| crystal | space group | method | remark | highest-frequency Γ mode without LO–TO splitting [cm-1] |
|---|---|---|---|---|
| TaVPd2Si4 | P4/mmm | PET-MAD-S 1.6 (machine-learned potential) | without LO-TO splitting | 318 |